DFT results

Q: What does optB88-vdW//r2SCAN+rVV10 give for hydridodimethylaluminium adsorbed on a full inhibitor layer of aniline (bound by aniline → C6H6N* + ½ H2; 5.4 per nm²), less one molecule per cell, on clean (111) surface of copper (1.48 nm² surface unit cell) (remark: not checked against measurements)?
A: The molecular ΔE_ads (negative for binding) is -0.66 eV.

Q: What does rev-vdW-DF2//r2SCAN+rVV10 give for (cyclopentadienyl)tris(dimethylamido)hafnium adsorbed on a full inhibitor layer of benzenethiol (bound by PhSH → C6H5S* + ½ H2; 1.9 per nm²), less one molecule per cell, on bare Ru(0001) (1.57 nm² cell) (remark: not checked against measurements; the inhibitors move aside, over an unknown barrier)?
A: The molecular ΔE_ads (negative for binding) is -1.49 eV.

Task: estimate the r2SCAN+rVV10 result for bis(cyclopentadienyl)ruthenium adsorbed on model Ru native oxide: disordered RuO2 overlayer on Ru(0001), 3.8 OH per nm² (1.57 nm² surface unit cell) (remark: not checked against measurements; one patch of a glass that a learned potential made).
Answer: molecular ΔE_ads (negative for binding) -1.12 eV

Q: What does rev-vdW-DF2//r2SCAN+rVV10 give for MoCl5 adsorbed on a full inhibitor layer of benzoic acid (bound by PhCOOH → C7H5O2* + ½ H2; 5.6 per nm²) on clean TiN(100) (1.78 nm² surface unit cell) (remark: not checked against measurements; the adsorbed precursor is ionized, so this holds only at about one per cell)?
A: The molecular ΔE_ads (negative for binding) is -1.65 eV.

Task: estimate the HSE06-D3(BJ)//r2SCAN+rVV10 result for HfCl4 adsorbed on OCH3-covered SiO2(101) in the α-cristobalite phase with an areal density of 4.9 OCH3/nm² (1.63 nm² surface unit cell) (remark: not checked against measurements).
Answer: molecular ΔE_ads (negative for binding) -1.06 eV

Task: estimate the rev-vdW-DF2//r2SCAN+rVV10 result for tricarbonyl(trimethylenemethane)ruthenium adsorbed on Si(100) (2×1) reconstructed surface with every dimer atom capped by one Cl (1.18 nm² surface unit cell) (remark: not checked against measurements).
Answer: molecular ΔE_ads (negative for binding) -0.32 eV

Q: What does r2SCAN+rVV10 give for H2O adsorbed on a full inhibitor layer of butyltrihydroxysilane (bound by Si(nBu)(OH)3 → SiC4H11O3* + ½ H2; 5.4 per nm²) on bare W(110) (1.48 nm² cell) (remark: this method missed its lab check on layers' densities and losses; includes a rearrangement of the surface)?
A: The molecular ΔE_ads (negative for binding) is -0.53 eV.

Q: What does rev-vdW-DF2//r2SCAN+rVV10 give for bis(ethylcyclopentadienyl)ruthenium adsorbed on a full inhibitor layer of (3-aminopropyl)triethoxysilane (bound by APTES → SiC9H22NO3* + H*; 1.7 per nm²) on NH2/NH-terminated amorphous Si3N4 (4.3 NH2/nm², 4.3 NH/nm²) (1.16 nm² surface unit cell) (remark: not checked against measurements; one patch of a glass that a learned potential made; the reference layer relaxed to a lower form; the slab has a lower form)?
A: The molecular ΔE_ads (negative for binding) is -0.78 eV.

Q: What does r2SCAN+rVV10 give for tricarbonyl(trimethylenemethane)ruthenium adsorbed on a full inhibitor layer of butylphosphonic acid (bound by BuPO3H2 → PC4H10O3* + ½ H2; 5.4 per nm²) on clean (0001) surface of cobalt (1.47 nm² surface unit cell) (remark: not checked against measurements)?
A: The molecular ΔE_ads (negative for binding) is -0.34 eV.

Task: estimate the ωB97M-V//r2SCAN+rVV10 result for HfCl4 adsorbed on a full inhibitor layer of butyltrihydroxysilane (bound by Si(nBu)(OH)3 + OH* → SiC4H11O3* + H2O; 4.2 per nm²) on non-crystalline HfO2 with 6.7 surface OH groups per square nanometer (1.19 nm² surface unit cell) (remark: not checked against measurements; includes a rearrangement of the surface; one patch of a glass that a learned potential made; the reference layer relaxed to a lower form).
Answer: molecular ΔE_ads (negative for binding) -0.67 eV

Q: What does r2SCAN+rVV10 give for tricarbonyl(trimethylenemethane)ruthenium adsorbed on a full inhibitor layer of aniline (bound by aniline → C6H6N* + ½ H2; 3.9 per nm²) on 0.50 ML O/Mo(110) in the (2×1) phase (3-fold hollow sites) (1.82 nm² surface unit cell) (remark: not checked against measurements)?
A: The molecular ΔE_ads (negative for binding) is -0.47 eV.

Task: estimate the r2SCAN+rVV10 result for methoxo(methyl)bis(methylcyclopentadienyl)hafnium adsorbed on clean (111) surface of platinum (1.07 nm² surface unit cell) (remark: its electronic state is in doubt).
Answer: molecular ΔE_ads (negative for binding) -2.12 eV

Q: What does rev-vdW-DF2//r2SCAN+rVV10 give for HfCl4 adsorbed on a full inhibitor layer of acetylacetone (enol) (bound by Hacac + OH* → C5H7O2* + H2O; 2.8 per nm²), less one molecule per cell, on Cu2O(100) with 5.6 bridging OH per nm² (a model of copper's native oxide) (1.43 nm² cell) (remark: not checked against measurements)?
A: The molecular ΔE_ads (negative for binding) is -1.54 eV.

Task: estimate the optB88-vdW//r2SCAN+rVV10 result for tricarbonyl(trimethylenemethane)ruthenium adsorbed on a full inhibitor layer of bis(dimethylamino)dimethylsilane (bound by SiMe2(NMe2)2 + H* → SiC4H12N* + C2H7N; 2.0 per nm²), less one molecule per cell, on amorphous MoO3 with 4.1 OH per nm² (a model of molybdenum's native oxide) (1.46 nm² cell) (remark: not checked against measurements; one patch of a glass that a learned potential made; the reference layer relaxed to a lower form).
Answer: molecular ΔE_ads (negative for binding) -1.15 eV

Q: What does rev-vdW-DF2//r2SCAN+rVV10 give for Mo(CO)6 adsorbed on a full inhibitor layer of trimethoxy(phenyl)silane (bound by SiPh(OMe)3 + H* → SiC8H11O2* + CH4O; 1.8 per nm²) on amorphous Al2O3 with 7.2 OH per nm² (1.11 nm² cell) (remark: not checked against measurements; one patch of a glass that a learned potential made; the slab has a lower form)?
A: The molecular ΔE_ads (negative for binding) is -0.44 eV.

Task: estimate the rev-vdW-DF2//r2SCAN+rVV10 result for SiCl4 adsorbed on Ge(100)-(2×1), with one H on each dimer atom (1.28 nm² cell) (remark: not checked against measurements).
Answer: molecular ΔE_ads (negative for binding) -0.29 eV

Task: estimate the HSE06-D3(BJ)//r2SCAN+rVV10 result for tetrakis(dimethylamido)zirconium adsorbed on a full inhibitor layer of acetic acid (bound by AcOH + OH* → C2H3O2* + H2O; 4.5 per nm²) on hydroxylated m-ZrO2(-111) with 4.5 × 10¹⁴ bridging OH/cm² (1.33 nm² surface unit cell) (remark: not checked against measurements).
Answer: molecular ΔE_ads (negative for binding) -1.07 eV

Task: estimate the HSE06-D3(BJ)//r2SCAN+rVV10 result for bis(ethylcyclopentadienyl)ruthenium adsorbed on a full inhibitor layer of aniline (bound by aniline + OH* → C6H6N* + H2O; 3.3 per nm²) on hydroxyl-covered hexagonal La2O3(0001) (OH coverage 10.0 nm⁻²) (1.20 nm² surface unit cell) (remark: not checked against measurements; the slab has a lower form; the surface has many forms, and lower ones may exist).
Answer: molecular ΔE_ads (negative for binding) -0.86 eV

Task: estimate the optB88-vdW//r2SCAN+rVV10 result for (cyclopentadienyl)tris(dimethylamido)hafnium adsorbed on 4H-SiC(0001), with one H on each top Si atom (0.98 nm² cell) (remark: not checked against measurements; on the hexagonally stacked one of this polytype's two terraces).
Answer: molecular ΔE_ads (negative for binding) -0.83 eV

Task: estimate the optB88-vdW//r2SCAN+rVV10 result for tetrakis(dimethylamido)hafnium adsorbed on a full inhibitor layer of ethanol (bound by EtOH + OH* → C2H5O* + H2O; 5.7 per nm²), less one molecule per cell, on wurtzite CoO(0001) with 5.7 bridging OH per nm² (a model of native cobalt oxide) (1.40 nm² surface unit cell) (remark: not checked against measurements; this method nearly closes the oxide's gap).
Answer: molecular ΔE_ads (negative for binding) -0.85 eV

Task: estimate the r2SCAN+rVV10 result for bis(ethylcyclopentadienyl)ruthenium adsorbed on a full inhibitor layer of butanethiol (bound by BuSH → C4H9S* + H*; 4.4 per nm²), less one molecule per cell, on bare NiSi(010), in the setting Pnma, whose b is the shortest axis (1.13 nm² cell) (remark: not checked against measurements; a better pose may have been missed; the reference layer relaxed to a lower form; the slab has a lower form).
Answer: molecular ΔE_ads (negative for binding) -0.64 eV

Task: estimate the RPBE//r2SCAN+rVV10 result for tricarbonyl(trimethylenemethane)ruthenium adsorbed on bare W-terminated WC(0001) (0.88 nm² surface unit cell) (remark: not checked against measurements; the adsorbed molecule has a nearly broken bond).
Answer: molecular ΔE_ads (negative for binding) -3.14 eV